Computed values

| crystal | symmetry | case | functional | remark | result |
|---|---|---|---|---|---|
| EuFe2P2 | I4/mmm | neutral Fe vacancy, 25-atom cell | DFT (PBEsol) | - | mean radial displacement of the defect's first coordination shell (positive outward) -0.121 angstrom; maximum displacement of a host atom from its unrelaxed position 0.139 angstrom |
| AgCoCl3 | Cmc21 | sheet, 1 layer | r2SCAN+D3(BJ) | not the ground state | ionization potential (IP) 6.51 eV |
| Ca2 Ni1 Rh3 | R-3m, #166 | - | hybrid DFT (HSE06) | - | density of states within about 0.4 eV of the Fermi energy 0.553 states/eV per atom |
| delafossite CuAlO2 | R-3m | (11-20) surface, 8.5 Å film | hybrid DFT (HSE06) | - | ionization potential (IP) 5.39 eV |